Within r2SCAN+rVV10, Sr on the Pb site at the 180° ferroelectric domain wall on the (110) plane in tetragonal PbTiO₃ (epitaxially strained to SrTiO₃ (a and b fixed), charge state q = 0, defect at fractional coordinates (0, 0, 0) of the non-polar parent cell, one defect per 91 Å² of wall) is found to have a shortest Sr bond length at the most stable site at the domain wall of 2.69 Å, a q_Bader(Sr) at the most stable domain-wall site of 1.64 e, a shortest Sr bond length in the preferred domain of 2.63 Å and an AIM charge of Sr (Bader partitioning) in the domain of lowest energy of 1.64 e.